Calculated properties

* hydroxylated monoclinic ZrO₂(-111) surface (4.5 bridging OH/nm²), surface Zr atom (bonded to 6 O, and to O of the adsorbate; 1.6 Å below the adsorbate-free surface's top heavy atom) beside intact adsorbed CO2, coverage 0.75 per nm²: r2SCAN ΔSCF on r2SCAN+rVV10 geometries (remark: its lab check passed, but had no case like this; a bond of the surface opens; less sure for a transition metal in a compound) Zr 3d5/2 chemical shift referenced to the substrate's own Zr 3d5/2 line 0.08 eV, ΔBE_initial(Zr 3d5/2) vs. substrate peak -0.07 eV, ΔBE_final(Zr 3d5/2) vs. substrate peak 0.15 eV
* H transport along the coincidence interface of Mo(110) with Ti(0001), matched at 15:14 surface cells, rotated by 0.4°, Ti strained by 1.4% and -0.6%: RPBE (remark: the same calculation in r2SCAN missed its lab check; an idealized interface; the defect probably lies lower away from the interface; a lower structure of the clean boundary exists) energy of the segregated solute minus that at its most stable site in bulk Mo -1.04 eV
* bare GaAs(110), band of the symmetric Mo-O stretch of O bonded to Ga and Mo (one mode per cell) at the reacting site after the step MoO2Cl2 → MoO2Cl* + Cl*, 1.4 nm² cell: PBEsol (remark: the product may have lower forms) mean internuclear distance r of the bonds taking part in the stretch 1.732 Å
* dissociation of adsorbed SiBr₂Cl into SiBrCl* and Br* on Si-terminated Mo₅Si₃(110): RPBE//rev-vdW-DF2 (remark: not checked against measurements) energy of reaction with all species adsorbed separately -0.98 eV
* Si(100)-(2×1) slab with one OH at the same end of every dimer in a row and one H at the opposite end, N atom (in C16H41HfN4; bonded to H, 2 C and Hf) of reacted Hf(NEt2)4 (turned into C16H41HfN4 (with H from the slab, on O)), coverage 0.42 per nm²: r2SCAN ΔSCF on r2SCAN+rVV10 geometries (remark: not checked against measurements; the surface is metastable, as it has a lower form; other products may be lower) ΔBE N 1s vs. TDEAH(g), N bonded to 2 C and Hf 1.58 eV, initial-state part of the N 1s shift (relative to N bonded to 2 C and Hf in gaseous Hf(NEt2)4) 2.14 eV, final-state (screening) part of the N 1s shift (relative to N bonded to 2 C and Hf in gaseous Hf(NEt2)4) -0.56 eV
* iridium monosilicide (space group Pnma), nickel diffusion by exchange with a vacancy, on Si's site, paired with a vacancy of Si, axes b < a < c: r2SCAN (remark: not checked against measurements) solute–vacancy binding energy (positive = attractive) 0.17 eV
* 2H-tungsten(IV) sulfide, sulfur-site carbon neighboring sulfur-site carbon, 2H polytype, at the measured lattice, charge 0, D3h symmetry, atom: the other of the defect's two C, with 1 C and 3 W as neighbours: r2SCAN single-atom spring constant k_max along the stiffest direction with all other atoms clamped 21.2 eV/Å², on-site IFC (intermediate axis, other atoms fixed) 20.8 eV/Å², on-site IFC (softest axis, other atoms fixed) 16.4 eV/Å²
* thermal atomic layer deposition of CoSi from CoH(PF₃)₄, followed by SiCl₄ and then H₂, on the mixed Co/Si-terminated CoSi(100) surface, doses: 10 Pa for 2 s then 100 Pa for 10 s then 100 Pa for 10 s, with 5 s purges: a mean-field microkinetic model on rev-vdW-DF2 (worse than guessing on published processes) (remark: this model missed its lab check; growth from the precursor alone may be false; some by-products' volatility is assumed; no growth of CoSi; that may be false, as this functional puts deposition too far uphill) net Co growth per cycle at 200 °C 0.00 atoms/nm², net Si growth per cycle at 200 °C 0.00 atoms/nm²
* bare Mo(110), band of the scissor of CH2 bonded to C and three Mo (one mode per cell) at the reacting site after the step Et* → CH2=CH2* + H* (earlier: Et is adsorbed alone), 1.1 nm² cell: PBEsol (remark: not checked against measurements; the product may have lower forms) I_IR per cell (E ⊥ surface) 2.0 km/mol
* hydroxylated anatase TiO2(001), with 4.7 terminal OH per nm², Br atom (in Br3Ti; bonded to Ti; accepting an H bond from O) of the adsorbed product of the step O-H* + TiBr4 → O-TiBr3* + HBr, coverage 0.78 per nm²: r2SCAN+rVV10 (remark: the real surface's full reconstruction is left out; the product may have lower forms) Br-Ti bond distance 2.36 Å, H···A hydrogen-bond length (accepted from O) 2.49 Å, z coordinate relative to the highest non-hydrogen atom of the slab without adsorbate 2.4 Å
* amorphous multicomponent oxide with In, Ga and Zn cations in a mole ratio of 1:3:6, O atom (bonded to 4 Zn; 2.80 Å from the defect) at an O vacancy holding one H (charge +1; as H on metal; the missing O was bonded to 2 Ga and 2 Zn; nearest metals Zn at 1.8 Å, Ga at 1.9 Å, Ga at 2.4 Å, Zn at 2.4 Å and Ga at 3.5 Å): r2SCAN (remark: not checked against measurements; a learned potential made the glass; without the cell's charged background, about 0.2 eV higher per unit of positive charge; with the core hole its sign may differ) initial-state O 1s binding energy relative to the average for oxygen in the defect-free film 0.08 eV, initial-state O 1s core-level shift (CLS) from the same atom's binding energy in the pristine structure 0.02 eV
* a-GaZnO (Ga:Zn = 5:1), Ga atom (neighbours O at 1.79, 1.84, 1.86 and 1.90 Å; nearest metal Ga at 3.00 Å; 4.54 Å from the defect) at an O vacancy holding one H (charge 0; as H on metal; the missing O was bonded to 2 Ga and 1 Zn; nearest metals Ga at 1.6 Å, Ga at 1.9 Å, Zn at 2.3 Å, Ga at 3.0 Å and Ga at 3.3 Å): HSE06 on r2SCAN geometries (remark: a learned potential made the glass; this form is never the stable one in HSE06) s contribution to the local spin moment in the PAW sphere 0.004 electrons, n_p↑ − n_p↓ within the atomic PAW sphere 0.004 electrons, d-projected spin population within the atomic PAW sphere 0.000 electrons